transition-state theory on rev-vdW-DF2//r2SCAN+rVV10 (no better than guessing on published processes) run on uncovered Cu(111) compared with a SiOCH surrogate, methylated amorphous SiO2 carrying 2.8 Si-bound CH3 and 1.4 OH per nm², initial uptake of bis(cyclopentadienyl)cobalt after the inhibitor aniline (100 Pa; a layer with a one-molecule gap in each cell wherever it stays), precursor at 10 Pa (remark: this method missed its lab check on sticking probabilities; first steps on ideal surfaces, not a film's selectivity; one patch of a glass that a learned potential made; the slab may have a lower form; this approach missed its lab check on selectivity; uptake on Cu(111) is rough; uptake on SiOCH is rough) finished: lg of the substrate-to-substrate uptake rate ratio, Cu(111) divided by SiOCH, T = 150 °C = 10.5, lg of the substrate-to-substrate uptake rate ratio, Cu(111) divided by SiOCH, T = 250 °C = 7.4, lg of the substrate-to-substrate uptake rate ratio, Cu(111) divided by SiOCH, T = 350 °C = 5.4